{"formula": "As2Cd3In3PSe3", "sg": "P3m1", "xc": "DFT-r2SCAN", "net magnetic moment [μB per atom]": 0.0}
{"formula": "PtCu3 intermetallic", "sg": "Pm-3m", "case": "(111) facet", "xc": "RPBE", "adsorption energy of O by RPBE [eV]": 1.18}
{"formula": "AlBr2Cl4Rh", "sg": "P-1", "case": "beryllium-on-aluminum substitution (Be_Al)", "xc": "r2SCAN+rVV10, against HSE06's band edges", "defect's acceptor level, above the valence-band top [eV]": 1.35, "defect's deepest level, from the nearer band edge [eV]": 1.14}
{"formula": "BiGeSbO6", "sg": "P312", "xc": "DFT-HSE06", "calculated band gap [eV]": 3.7}
{"formula": "Y5Pd3 intermetallic", "sg": "P6_3/mcm", "xc": "DFT-r2SCAN", "density [g/cm³]": 6.50, "energy above competing phases [meV/atom]": 35, "cohesive energy [eV/atom]": 4.78, "states at Fermi level [per eV per atom]": 0.84}
{"formula": "La3CuSiTe7", "sg": "P63", "case": "(0001) surface", "xc": "DFT-r2SCAN", "remark": "may be polar", "surface energy [J/m²]": 0.5}
{"formula": "Pd5Pb3 intermetallic", "sg": "Pmmn", "case": "neutral palladium vacancy (V_Pd)", "xc": "DFT-r2SCAN", "change of the net moment by a vacancy [μB]": 0.00}
{"formula": "CsCo3S4 (cesium cobalt sulfide)", "sg": "P6/mmm", "xc": "DFT-r2SCAN", "shear modulus [GPa]": 9, "Young's modulus [GPa]": 24}
{"formula": "WIrPt2 intermetallic", "sg": "I-4m2", "xc": "DFT-r2SCAN", "density [g/cm³]": 21.27, "energy above competing phases [meV/atom]": 84, "cohesive energy [eV/atom]": 6.84, "states at Fermi level [per eV per atom]": 0.61}
{"formula": "V3N2 (vanadium nitride)", "sg": "R-3c", "case": "(11-26) facet", "xc": "DFT-r2SCAN", "surface energy [J/m²]": 2.5}
{"formula": "PbHfTi2O8 (lead hafnium titanium oxide)", "sg": "C2/c", "xc": "r2SCAN+rVV10", "calculated band gap [eV]": 2.5}
{"formula": "BPd39Sc7SiSn8 (011) surface", "sg": "Imm2", "xc": "DFT-r2SCAN", "surface energy [J/m²]": 1.4}